Simulation summary

## Ag2SnSeS2 (Cmc21), Sb on Sn's site, in the growth that favours it most
r²SCAN+rVV10 with HSE06 band edges results
ΔEf(q = +1) with the Fermi energy at the VBM: 0.11 eV
ΔEf(q = 0) with the Fermi energy at the VBM: 0.64 eV
ΔEf(q = -1) with the Fermi energy at the VBM: 1.19 eV

## monoclinic Ba3As14 (P2_1/c), sulfur on the arsenic site, crystallographic site 4e at (0.39, 0.56, 0.82), synthesis conditions most favoring the defect
r²SCAN+rVV10 with HSE06 band edges results
ΔEf(q = +1) with the Fermi energy at the VBM: 0.67 eV
ΔEf(q = 0) with the Fermi energy at the VBM: 1.60 eV
ΔEf(q = -1) with the Fermi energy at the VBM: 2.95 eV

## monoclinic GaAl7N8 (Cm), gallium antisite on the aluminum site, at (0.09, 0, 0.67) on Wyckoff site 2a, growth optimized to form this defect
r²SCAN with HSE06 band edges results
ΔEf(q = 0) with the Fermi energy at the VBM: 0.08 eV

## orthorhombic lanthanum indate (Pnma), oxygen self-interstitial, defect formation energy minimized over growth conditions
r²SCAN with HSE06 band edges results
ΔEf(q = +2) with the Fermi energy at the VBM: 1.79 eV
ΔEf(q = +1) with the Fermi energy at the VBM: 1.84 eV
ΔEf(q = 0) with the Fermi energy at the VBM: 2.59 eV
ΔEf(q = -1) with the Fermi energy at the VBM: 5.08 eV
ΔEf(q = -2) with the Fermi energy at the VBM: 7.09 eV